r²SCAN+D4 predicts that Bi2SCl4 (I4/mcm) has a density of 4.93 g/cm³ and an energy above competing phases of 110 meV/atom. DFT-r2SCAN gives Nb3Ba5O13 (P63/m) a density of 4.81 g/cm³, an energy above competing phases of 70 meV/atom and a cohesive energy of 6.20 eV/atom. DFT-r2SCAN predicts that SrSiO3 (C2/c) has a density of 3.94 g/cm³ and a cohesive energy of 6.19 eV/atom. When SrSiO3 (hexagonal SrSiO3) is measured, the density is 3.65 g/cm³ (single crystal). DFT-PBEsol predicts that Zr2CeCN2 (C2/m) has a density of 7.57 g/cm³, an energy above competing phases of 39 meV/atom and a states at Fermi level of 0.40 per eV per atom. DFT-r2SCAN predicts that Rb2LaPd5As2 (Cmcm) has a density of 7.01 g/cm³, an energy above competing phases of -20 meV/atom, a cohesive energy of 3.85 eV/atom and a states at Fermi level of 0.23 per eV per atom. DFT-r2SCAN gives Ga2NiCa (Cmcm) a density of 5.50 g/cm³, an energy above competing phases of 5 meV/atom, a cohesive energy of 3.63 eV/atom and a states at Fermi level of 0.45 per eV per atom. DFT-r2SCAN gives Ga2InTi3 (Pmma) a density of 6.61 g/cm³, an energy above competing phases of 42 meV/atom, a cohesive energy of 4.10 eV/atom and a states at Fermi level of 0.53 per eV per atom. r²SCAN+rVV10 gives MgSiP2 (Pna21) a density of 2.28 g/cm³, an energy above competing phases of -74 meV/atom and a cohesive energy of 3.96 eV/atom. Experiment gives MgSiP2 (chalcopyrite, I-42d) a density of 2.296 g/cm³ (X-ray).